Computed values

formula  symmetry  case  theory  remark  result
trigonal Mg$_{2}$CdZnO$_{4}$  P3m1, #156  -  PBE  doubtful  static permittivity 9
monoclinic WMoS$_{2}$Se$_{2}$  Cm, #8  atomically thin sheet, 3-layer-thick film  r2SCAN+D3(BJ)  -  mean distance to the nearest neighbour 2.443 Å; height between the outermost atoms 15.89 Å; mean spacing of the layers 6.337 Å
ZrVNi4  C2/m  (100) surface, 7.8 Å film  PBEsol  -  density of states within about 0.2 eV of the Fermi level 0.962 states/eV per atom
trigonal Ga$_{4}$Te$_{3}$Se  P$\bar{3}$m1, #164  Bi at the Te position (Bi$_{\mathrm{Te}}$) (site 3 of 3), substitution level 1/18  r2SCAN+D3(BJ)  -  lattice constant a 4.008 Å; lattice constant c 33.12 Å; mean distance from the doped site to its 3 nearest neighbours 2.672 Å; change in volume per atom -0.515 %
cubic Ru$_{2}$P  Fm$\bar{3}$m, #225  (111) face, 6.3 Å thick  vdW-DF  -  calculated band gap 0.0 eV
orthorhombic TaWAs$_{2}$  Pmm2, #25  -  PBEsol  -  density of states within about 0.4 eV of the Fermi level 0.395 states/eV per atom
Sn2SeS3  P1  -  r2SCAN  -  volume 30 Å³ per atom
cubic La$_{3}$YAl$_{4}$O$_{12}$  Im$\bar{3}$m, #229  -  MACE-MPA-0+D3(BJ) (machine-learned potential)  doubtful: the cell and its end members may not have kept one structure  energy of mixing from LaAlO3 and YAlO3 in the Pm-3m structure 2.419 meV/atom